First-principles data

Within GGA-PBEsol, Al5GaPN5 (space group Cm, No. 8) is found to have a directionally averaged hole effective mass (harmonic mean) of 0.722 m0 and a ΔH_mix relative to Ga6PN5 (Cm) and Al6PN5 (Cm) of -4.191 meV/atom.
Within r2SCAN+D3(BJ), TiSn3S7Se (space group Cm) (remark: doubtful) is found to have a directionally averaged hole effective mass (harmonic mean) of 0.730 m0.
Within GGA-PBEsol, CaMg5W2O12 (space group P-1, No. 2) (remark: doubtful) is found to have a directionally averaged hole effective mass (harmonic mean) of 2.429 m0.
Within DFT-LDA, alpha-PtO2 (space group P-3m1, No. 164) is found to have a directionally averaged hole effective mass (harmonic mean) of 2.362 m0.
Hf2CoCuGe2 (space group R3m, No. 160) was studied in GGA-PBEsol (remark: doubtful), where its directionally averaged hole effective mass (harmonic mean) equals 1.007 m0.
BaSrZrTiO6 (space group F-43m, No. 216) was studied in GGA-PBEsol (remark: doubtful), where its directionally averaged hole effective mass (harmonic mean) equals 1.189 m0.
Within r2SCAN+D4, Al2SSe (space group P-6m2) is found to have a directionally averaged hole effective mass (harmonic mean) of 0.626 m0, an isotropic shear modulus μ (Hill approximation) of 18.84 GPa, a VRH Young's modulus of 47.04 GPa, a C11 of 108.7 GPa, a C12 of 29.28 GPa and a C13 of 8.22 GPa.
SnGeSiN4 (space group P21/m) was studied in r2SCAN+D3(BJ) (remark: doubtful), where its directionally averaged hole effective mass (harmonic mean) equals 1.742 m0.
Ga4TeSSe2 (space group P3m1) was studied in LDA (VWN), where its directionally averaged hole effective mass (harmonic mean) equals 0.248 m0.
Within GGA-PBEsol, zircon-type LuVO4 (space group I41/amd, No. 141) (remark: doubtful) is found to have a directionally averaged hole effective mass (harmonic mean) of 7.234 m0.
WMoS2Te2 (space group Cm, No. 8) was studied in PBE+D3(BJ), where its directionally averaged hole effective mass (harmonic mean) equals 0.869 m0.
Within PBE+D3, InTe (space group P63/mmc, No. 194) is found to have a directionally averaged hole effective mass (harmonic mean) of 0.119 m0. As measured, InTe (tetragonal, I4/mcm) has a hole mass of 0.26 m_e.
SnPbGe2Se4 (space group Pm, No. 6) was studied in r²SCAN, where its directionally averaged hole effective mass (harmonic mean) equals 0.438 m0.
In2Ga4P3As3 (space group P1, No. 1) was studied in GGA-PBEsol, where its directionally averaged hole effective mass (harmonic mean) equals 0.103 m0, its isotropic shear modulus μ (Hill approximation) equals 40.28 GPa, its VRH Young's modulus equals 101.6 GPa, its Hill-averaged Poisson ratio equals 0.261, its estimated Vickers hardness (empirical correlation) equals 6.082 GPa and its aggregate compressional wave velocity V_P equals 5.004 km s⁻¹.
ScInSi2O7 (space group C2) was studied in r²SCAN, where its directionally averaged hole effective mass (harmonic mean) equals 2.436 m0.
W2Te3S (space group Cm, No. 8) was studied in rev-vdW-DF2 (remark: doubtful: two programs disagree under rev-vdW-DF2), where its directionally averaged hole effective mass (harmonic mean) equals 1.499 m0.